DFT results

* product-side complex on the gas-phase abstraction pathway from WO2Cl2 + H to WO2Cl + HCl, multiplicity = 2: r²SCAN-D4//ωB97X-D3(BJ) (remark: not checked against measurements; strong spin-orbit coupling is left out) enthalpy minus the summed enthalpies of the isolated reactants, all at 298 K -4.2 kJ/mol
* bare (110) face of molybdenum, bis(ethylbenzene)molybdenum adsorbed on a full inhibitor layer of bis(dimethylamino)dimethylsilane (bound by SiMe2(NMe2)2 → SiC6H17N2* + ½ H2; 2.0 per nm²), less one molecule per cell,, 1.54 nm² supercell, gas pressure 10 Pa: transition-state theory on rev-vdW-DF2//r²SCAN+rVV10 (remark: not checked against measurements; a structure isn't fully relaxed; with estimated vibrations) log10 of the equilibrium site occupancy (fraction of sites) by the intact molecule at 250 °C, neglecting reactions 0.0
* CH adsorbed on the Ir(111) surface with 7.8 preadsorbed CH per nm², slab area 1.03 × 10⁻¹⁴ cm² per cell: rev-vdW-DF2 net atoms-in-molecules (AIM) charge of the adsorbate -0.29 e, work function change upon adsorption, ΔΦ -0.16 eV, upper end of the adsorbate's harmonic vibrational spectrum 3009 cm-1
* first transition state (TS1) for aqueous In-O scission in the In2O3 model cluster In(OH)F(H2O)-OIn(OH)2(H2O) by HF in the presence of H3O⁺, 3 further explicit waters, etchant at 1 mol/L, its parts already together, a path on which the metal first binds the new group; at this point: In-F forms: ωB97M-V/SMD//B3LYP-D4 Wiberg bond index of the In–O bond to the leaving group 0.40, IAO atomic charge at the In centre 1.66 e, IAO atomic charge on the departing O atom -0.89 e, WBI of the forming In–F bond 0.09